Calculated properties

| crystal | functional | remark | formation energy [eV] |
|---|---|---|---|
| three-coordinate oxygen vacancy neighboring two lanthanum impurities in HfO2 at a relative chemical potential Δμ(O) of −2 eV | r2SCAN (Freysoldt) | Fermi level 2 eV below the conduction edge | 3.59 |